Simulation summary

| compound | space group | system | functional | remark | result |
|---|---|---|---|---|---|
| Cr8Re | I4/mmm | - | PET-OMat-S (machine-learned potential) | - | shear modulus (VRH average) 122.8 GPa; VRH Young's modulus 310.9 GPa; stiffness matrix element C11 421.1 GPa; stiffness matrix element C12 120.8 GPa; stiffness matrix element C13 119.6 GPa; stiffness matrix element C33 424.5 GPa |
| YbKO2 | R-3m | - | GGA-PBEsol | - | mean atomic volume 15.0 Å^3/atom |
| ZrCo2Si2 | I4/mmm | under biaxial strain of +3% in the (100) plane | r²SCAN | - | mean atomic volume 13.8 Å^3/atom |
| NaMg2AlSe4 | I-42m | - | vdW-DF | doubtful | hole conductivity effective mass (directional harmonic mean) 1.944 mₑ |